Calculated properties

Sc2V2AsP3O16 [Cm], spins ferromagnetic by HSE → net spin moment 0.17 μB per atom
corundum-type V2O3 [R-3c], -1% biaxial strain in the (11-20) plane by GGA-PBEsol → near-Fermi-level density of states (DOS, window half-width ≈ 0.2 eV) 0.323 states/eV per atom, spin polarization near the Fermi level 30.72 %, highest spin moment of any atom 1.006 Bohr magnetons; vs experiment: unstrained V2O3 (R-3c): ordered moment = 1.2 μB (for V)